Simulation summary

| compound | symmetry | case | theory | remark | result |
|---|---|---|---|---|---|
| hafnium zirconium oxide (HfZrO4) | P2_1, #4 | point defect Mg_Hf, ordered alloy, chemical potentials referenced to the elemental phases | HSE06 | a hybrid suits this metal reservoir poorly; not checked against measurements | formation energy with Fermi level in mid gap 4.31 eV; most stable charge with Fermi level in mid gap -2 e; formation energy with Fermi level at valence band top (charge +2) 6.54 eV; formation energy with Fermi level at valence band top (charge 0) 7.23 eV; formation energy with Fermi level at valence band top (charge -2) 10.06 eV |
| elementary step Ru(C2H5)* + * → Ru(C2H4)* + H* on Ru(10-15) | - | - | RPBE//rev-vdW-DF2 | the barrier may be too low, as DFT didn't follow the whole path | activation barrier from the adsorbed reactant 0.11 eV |
| bare (110) face of tungsten | - | HfCl4 adsorbed on a full inhibitor layer of butanethiol (bound by BuSH → C4H9* + S* + ½ H2; 2.7 per nm²), less one molecule per cell,, surface cell area 1.48 nm² | transition-state theory on r2SCAN+rVV10 | not checked against measurements; with estimated vibrations | Arrhenius activation energy of molecular desorption (250 °C) 2.10 eV; log10 of the prefactor of molecular desorption in s⁻¹ (250 °C) 18.3; log10 of the rate constant of molecular desorption in s⁻¹ (150 °C) -6.7; log10 of the rate constant of molecular desorption in s⁻¹ (250 °C) -1.9; log10 of the rate constant of molecular desorption in s⁻¹ (350 °C) 1.3 |
| gaseous IF3⁻ | - | doublet, anion of: iodine trifluoride | ωB97X-D3(BJ) | - | Hirshfeld charge on the I atom 0.21 e; least positive Hirshfeld charge on one F atom -0.44 e; most positive Hirshfeld charge on one F atom -0.39 e; Hirshfeld spin population on the I atom 0.60; lowest Hirshfeld spin population on one F atom 0.04; highest Hirshfeld spin population on one F atom 0.33 |
| CH3N(CH3)CH2CH2NCH3(ads) → CH3N(CH3)CH2CH2NCH2(ads) + H(ads) on Si-terminated CoSi2(111) | - | - | RPBE//rev-vdW-DF2 | not checked against measurements | reaction energy (each species adsorbed separately) 0.43 eV |
| zinc-blende GaAs | F-43m | O on As's site next to O on As's site, charge +2 | r2SCAN | - | Bader charge of Ga (one atom 1.2 Å from the defect's centre) 1.16 e; Bader charge of Ga (mean over 4 atoms 2.8 Å from the defect's centre) 0.90 e; Bader charge of As (mean over 2 atoms 3.2 Å from the defect's centre) -0.66 e; Bader charge of As (mean over 2 atoms 3.5 Å from the defect's centre) -0.66 e; Bader charge of As (mean over 3 atoms 4.4 Å from the defect's centre) -0.66 e; Bader charge of Ga (mean over 2 atoms 4.9 Å from the defect's centre) 0.65 e |
| gas-phase reaction SnCl3(NHEt) → SnCl3 + NHEt | - | - | PBE0-D3(BJ) | - | Sn-N distance to the leaving ligand in the reactant 1.998 Å; total Wiberg-Mayer bond order to the leaving ligand 0.86; relaxed force constant of the bond that breaks 272 N/m; Bader charge on the leaving ligand in the reactant -0.42 e; electronic dissociation energy to unrelaxed fragments 275 kJ/mol |
| Si–N scission reaction between F⁻ and a water-solvated silicon nitride cluster (Si(NH2)3-NH2) | - | 3 additional explicit H₂O, etchant at 1 mol L⁻¹, associative reaction path | r2SCAN-D4/SMD//B3LYP-D4 | this method missed its lab check; the change with temperature is unreliable; ωB97M-V's Si-N barriers are far below those from measured etch rates | log10 of the Eyring rate per bond in s⁻¹ (80 °C, 1 mol/L of etchant) 1.1 |
| acid dissociation [WO3(OH)]⁻ ⇌ [WO4]²⁻ + H⁺ in aqueous solution | - | - | PBE0-D3(BJ)/SMD//B3LYP-D4 with 12 explicit outer waters | the same calculation in ωB97M-V/SMD missed its lab check; the method's mean absolute error on like measurements is 2.2 log units | pKa at 25 °C 3.4 |
| perovskite modification of KNbO3 | - | epitaxial (001) film, -2% in-plane biaxial strain, P4mm symmetry, axes apc ≤ bpc | LDA | the same calculation in r2SCAN+rVV10 missed its lab check; the cell is polar, so this may be a frozen ferroelectric's response; r2SCAN+rVV10 missed a lab check of how strain shifts anatase's soft mode | soft-mode frequency along a 117 cm-1; soft-mode frequency along b 117 cm-1; soft-mode frequency along c 187 cm-1; soft-mode share of the ionic permittivity along a 0.93; soft-mode share of the ionic permittivity along b 0.93; soft-mode share of the ionic permittivity along c 0.11 |
| C | Fd-3m, #227 | coherent twin boundary with (111) as the twin plane, 2% biaxial compressive strain in the plane | PBEsol on r2SCAN geometries | not checked against measurements | fault energy 37.0 mJ/m² |
| free-standing (01-11) film of 6 cation layers cut from hexagonal (P-3m1) La2O3 | - | indexing cell 3.9 × 3.9 × 6.1 Å, surface cell 2×1, H2O coverage per face: 5 per 55 Å² | r2SCAN on r2SCAN+rVV10 geometries | not checked against measurements; sensitive to the arrangement of H | magnitude of the difference between its faces' vacuum levels 0.00 eV |
| ZnInGaO4 | R3m | N on O's site, on the 3a site with 3 Ga neighbours at a mean 1.91 Å | r2SCAN with HSE06 band edges | not converged with the cell's size; the host's gap may be too narrow; the carriers probably lie mostly on the host's atoms; this method missed its lab check | transition level above valence band (+1/0) 0.51 eV; transition level below conduction band (+1/0) 2.52 eV |
| α-CaF2 | - | point defect O_i | HSE06 | - | distance from the O atom to its nearest neighbour, F (charge +2) 1.40 Å; distance from the O atom to its nearest neighbour, F (charge +1) 1.38 Å; distance from the O atom to its nearest neighbour, F (charge 0) 1.44 Å |
| adsorbate-free monoclinic WO3(001) surface | - | ordered monolayer of the thiol C10H5F17S (R-SH → RS* + H*, R = 1H,1H,2H,2H-perfluorodecyl, H* on a surface anion), 1.84 molecules per square nanometre, with 1 in the computational cell | rev-vdW-DF2 | this kind of calculation missed its lab check; such tilts were far too large; protons moved, so the layer isn't quite the equation's product | tilt of the tails from the surface normal 63 degrees |
| quartz (SiO2) | P3_221, #154 | N_O-Na_i complex, charge +1, C1 symmetry, atom: the defect's N, with 2 Si and 1 Na as neighbours | r2SCAN | - | on-site force constant (stiffest axis, with all other atoms held) 43.7 eV/Å²; on-site force constant (middle axis, with all other atoms held) 12.8 eV/Å²; on-site force constant (softest axis, with all other atoms held) 6.75 eV/Å² |
| C_N in free-standing monolayer h-BN | - | - | rev-vdW-DF2 | a lower bound, as the guest's own compounds aren't counted; not checked against measurements | formation energy when neutral (B-rich, with C from graphite) 1.82 eV; formation energy when neutral (N-rich, with C from graphite) 4.37 eV |
| LaF3 surface with (0001) orientation | - | top La atom (originally bonded to 9 F) carrying 1 HCOO (the surface has 1 F fewer), 1.33 nm² supercell | r2SCAN+rVV10 | - | Bader charge of the La atom 2.39 e; total Bader charge of the ligands -0.78 e; outward displacement of the La atom -0.03 Å; length of the La atom's shortest bond to the surface 2.39 Å; number of the La atom's remaining bonds to the surface 8 |
| 8-layer WSe2 with AbA BcB CaC AbA BcB CaC AbA BcB stacking | - | stacking listed bottom to top, anions in uppercase | HSE06 on r2SCAN+rVV10 geometries | not checked against measurements | share of the valence band maximum on layer 6 from the bottom 31 %; share of the valence band maximum on layer 7 from the bottom 41 %; share of the valence band maximum on layer 8 from the bottom 14 %; conduction band minimum relative to the vacuum above (at 0.56 of the way from Γ to K) -3.840 eV; share of the conduction band minimum on layer 1 from the bottom 21 %; share of the conduction band minimum on layer 2 from the bottom 36 % |
| acid hydrolysis of the Sn–O bond in the SnO2 cluster model Sn(OH)3-OSn(OH)3 by aqueous H3O⁺ | - | explicit solvation by 6 extra waters, 1 molar etchant, hydrolytic mechanism | ωB97M-V/C-PCM//B3LYP-D4 | this method missed its lab check; includes the metal's uptake of water; the metal may hold too few waters; forms with a further bridge, which can be much lower, were left out | Gibbs energy of the reactant complex relative to the separated reactants (25 °C) -90.7 kJ/mol; Gibbs energy of the transition state relative to the separated reactants (Sn-O breaks, 25 °C) -41.1 kJ/mol; Gibbs energy of the product complex relative to the separated reactants (25 °C) -41.0 kJ/mol |
| the reaction SiN(C(CH3)(NCH(CH3)2))(CH(CH3)2)* → iPr-amd* + Si* on Si-terminated NiSi2(111) | - | iPr-amd: N,N'-diisopropylacetamidinate | harmonic transition-state theory on r2SCAN+rVV10//rev-vdW-DF2 | the same calculation in rev-vdW-DF2 missed its lab check on barriers | log10 of the forward rate constant in s⁻¹ (200 °C) 1.9; log10 of the forward rate constant in s⁻¹ (300 °C) 4.0; log10 of the forward rate constant in s⁻¹ (400 °C) 5.4; log10 of the backward rate constant in s⁻¹ (300 °C, per site at unit coverages) 1.9 |
| neutral Ge atom interacting with a neutral Tc atom in vacuum | - | for the lowest-energy unrestricted determinant found | scalar-relativistic r2SCAN | - | expectation value of S² (0.3 Å apart) 0.75; expectation value of S² (0.35 Å apart) 3.75; expectation value of S² (0.4 Å apart) 3.75; expectation value of S² (0.45 Å apart) 3.76; expectation value of S² (0.5 Å apart) 0.75; expectation value of S² (0.6 Å apart) 0.75 |
| gas-phase dissociative ionization e⁻ + ZnEt(NMe2) → Zn(NMe2)⁺ + C2H5 + 2 e⁻ | - | - | B2GP-PLYP-D3(BJ)//ωB97X-D3(BJ) | not checked against measurements | thermochemical threshold energy at 0 K 10.16 eV |
| MoF2* dissociation to MoF* and F* on the Mo/N termination of β-Mo2N(001) | - | - | harmonic transition-state theory on r2SCAN+rVV10//rev-vdW-DF2 | the same calculation in rev-vdW-DF2 missed its lab check on barriers | log10 of the forward rate constant in s⁻¹ (200 °C) 5.7; log10 of the forward rate constant in s⁻¹ (300 °C) 7.1; log10 of the forward rate constant in s⁻¹ (400 °C) 8.1; log10 of the backward rate constant in s⁻¹ (300 °C, per site at unit coverages) 8.7 |
| Si2H6 adsorbed on bare α-Al2O3(0001) | - | coverage 0.73 per nm², intact | rev-vdW-DF2//r2SCAN+rVV10 | not checked against measurements; at best metastable, as a reacted form is lower in r2SCAN+rVV10 | adsorption energy (negative if bound) -0.72 eV |
| lithium tantalum oxide (LiTaO3) | R3c, #161 | LiNbO3-type phase, compressed in the [2-1-10] direction under uniaxial stress conditions | r2SCAN | - | distance between the Ta-O neighbours that the load stretches most (at 18% compressive strain) 2.489 Å |
| anatase TiO2 supercell of 8 formula units with 4 Ti replaced by La and 2 O vacancies | - | lowest in energy of the arrangements tried, relaxed to σij = 0, P21/c space group | PBEsol | not checked against measurements; the anatase cell is probably only metastable; the anatase cell is partly reconstructed | calculated band gap 4.12 eV |
| Sr2PbGe2 | Cmmm | r2SCAN structure, axes a < c < b | HSE06 | - | ballistic conductance per area (across the (111) plane) 0.345 ×10¹⁵ S/m² |
| YPd | Cmcm | (110) top surface, current along [001], single crystal with fully diffuse surfaces | r2SCAN + a Boltzmann size-effect model | not checked against measurements; its bulk resistivity comes from a calculation that missed its lab check | thin-film resistivity at 295 K (5 nm thick) 16.5 μΩ cm; thin-film resistivity at 295 K (10 nm thick) 13.5 μΩ cm; thin-film resistivity at 295 K (20 nm thick) 12.1 μΩ cm |
| MgO | Fm-3m | C on O's site, charge +1, spin 3/2, about Oh symmetry, nucleus: Mg with 5 O at 1.98 to 2.10 Å and 1 C at 2.25 Å, 2.25 Å from the atom with the most spin, mean of 6 alike | r2SCAN on HSE06 geometries | the isotropic part lacks core polarization | isotropic ²⁵Mg hyperfine coupling a -0.85 MHz; axial ²⁵Mg hyperfine coupling b (A∥ = a + 2b) -0.77 MHz |
| intergranular diffusion of Ta along the Σ9 (221)[1-10] symmetric tilt boundary in fcc Cu | - | - | PBEsol | the same calculation in r2SCAN missed its lab check; may depend on the cell's width | migration barrier of the Ta interstitial or interstitialcy (along [1-10]) 0.72 eV; migration barrier of the Ta interstitial or interstitialcy (along [11-4]) 1.08 eV |
| W single atom on defective free-standing 1H-MoSe2 monolayer with a four-atom vacancy (1 Mo + 3 neighbouring Se) cut from the upper side | - | - | r2SCAN+rVV10 | this method missed its lab check | binding energy (at its deepest site, against the free atom, positive if bound) 8.28 eV; energy relative to the free atom (at the transition state for passing through) -6.07 eV; energy relative to bulk W (at its deepest site) 0.08 eV; energy relative to bulk W (at the transition state for passing through) 2.29 eV; energy relative to an adatom on the pristine sheet (at its deepest site) -6.70 eV; energy relative to an adatom on the pristine sheet (at the transition state for passing through) -4.48 eV |